First-principles data

According to r²SCAN, baddeleyite-type NbNO has a wavenumber of the lowest-lying optical phonon at the Brillouin zone centre (negative if imaginary) of 152.1 cm^-1, an average high-frequency dielectric constant of 9.394 and a polarization-averaged long-wavelength refractive index of 3.065.
According to GGA-PBEsol, MgCdSc8Zr2 in I4/mmm (+1.6% biaxial strain in the (110) plane, other dimensions held) (remark: without LO-TO splitting) has a top zone-centre optical mode of 247 cm^-1.
According to GGA-PBEsol, MgBaO2 in Cmcm has an average high-frequency dielectric constant of 3.946, a mean phonon thermal conductivity κph at a temperature of 300 K of 5.448 W/(m K), a directionally averaged lattice thermal conductivity at 300 K without isotope scattering of 5.499 W/(m K) and a polarization-averaged long-wavelength refractive index of 1.986.
According to GGA-PBEsol, Sr3BaH4As4 in Imm2 has an electron effective mass of 0.56 m0.